When Li₃MnF₆ [P1] is calculated with r²SCAN+U, an upper bound, the barrier to reversing the polarisation is 27.6 meV per atom.